Computed values

crystal & space group & method & remark & result \\
\hline
PdAgZn2 & Fm-3m & r2SCAN & - & intrinsic resistivity at 300 K 6.0 uOhm cm \\
zinc-blende BiGa & - & LDA & - & atomic volume 30.5 A^3/atom \\
Pb2Cd2SeS3 & C2 & PET-MAD-S 1.6 (machine-learned potential) & without LO-TO splitting & maximum zone-center phonon frequency (no LO-TO splitting) 242 cm^-1 \\
CuKF2 & R-3m & PBEsol & - & min. optical phonon freq. at Γ (imag. as negative) 123.2 cm^-1 \\